## TiNbB4 (P6/mmm)
r²SCAN results
shear modulus: 248 GPa
Young's modulus: 573 GPa

## Ba9Y2Si6O24 (R-3, no. 148), v_{O}⁰ defect
r²SCAN results
change of the net moment by a vacancy: 0.00 μB

## Te2SeO7 (Pmn21, no. 31)
r2SCAN+rVV10 results
depth of the self-trapped hole's level: 1.50 eV
hole self-trapping energy: 0.432 eV

## LaZnGa3(110) slab (I4mm, no. 107)
r²SCAN results
surface energy: 0.99 J/m2

## BaSe2S (P21, no. 4)
r²SCAN results
energy of formation: -1.26 eV/atom

## Ba24Pt3HfTi20O72 (P3m1)
r²SCAN results
net moment: 0.00 μB/atom

## Zn2Sn2SbP3 (C2), interstitial Ga
r2SCAN+rVV10, against HSE06's band edges results
defect's donor level, below the conduction-band bottom: 0.09 eV
defect's acceptor level, above the valence-band top: 0.97 eV
defect's deepest level, from the nearer band edge: 0.09 eV

## Ti6ON5 (C2/m, no. 12)
r2SCAN+rVV10 results
net moment: 0.00 μB/atom